Q: What does PBE+D3(BJ) give for a two-dimensional crystal of bulk Janus 3R-MoSSe (thickness of 4 layers)?
A: The energy of cleavage is 0.6 J/m^2.

Q: What does PBE+D3(BJ) give for a sheet of H3OF in Pnma (1 layer)?
A: The energy of cleavage is 0.1 J/m^2.

Q: What does r2SCAN+D3(BJ)-ATM give for a sheet of 3R-MoS2 in R3m (2 layers)?
A: The energy of cleavage is 0.3 J/m^2.

Q: What does MACE-MPA-0+D3(BJ) (machine-learned potential) give for a two-dimensional crystal of WMoS2Se2 in Pm (thickness of 2 layers)?
A: The energy of cleavage is 0.5 J/m^2.